Simulation summary

| formula | symmetry | case | method | formation enthalpy [eV/atom] | experiment |
|---|---|---|---|---|---|
| BaMg2Sb2 | I4/mmm | - | r²SCAN+rVV10 | -0.92 | - |
| Ni3PdZn2B2 | Cm | non-spin-polarized | r2SCAN meta-GGA | -0.26 | - |
| Mo6Ir | R-3 | - | r2SCAN meta-GGA | 0.01 | - |
| Zr2Te3Cl4 | Cm | - | r²SCAN+D4 | -1.54 | - |
| Mg7Zr2S11 | Immm | - | GGA-PBEsol | -1.47 | - |
| Au2Ga | Cmc21 | - | r2SCAN meta-GGA | -0.14 | - |
| C2H4O3Se | P-1 | - | r²SCAN+D4 | -0.43 | - |
| MgMnS2 | R-3m | - | r2SCAN meta-GGA | -1.36 | - |
| Pb2Sb4Te2Se3 | R-3m | - | GGA-PBE | -0.28 | - |
| ZnMn2O4 (zinc manganese oxide) | I41/a | - | r2SCAN meta-GGA | -1.97 | ZnMn2O4 (hetaerolite, I41/amd): formation enthalpy -1337 kJ/mol (298.15 K) |
| TiNb4Be2Si | I4/mcm | - | r2SCAN meta-GGA | -0.34 | - |
| ZrW2O8 (zirconium tungstate) | P-3m1 | - | r2SCAN meta-GGA | -2.65 | - |
| La(CO3)F (lanthanum carbonate fluoride) | P-62m | - | r2SCAN meta-GGA | -2.93 | - |
| Mn3Nb6O11 | P-3m1 | - | r2SCAN meta-GGA | -2.37 | - |
| Ag3CuI4 | P-43m | - | HSE06 hybrid DFT | -0.41 | - |
| NaLiMgSi | F-43m | - | r2SCAN meta-GGA | -0.14 | - |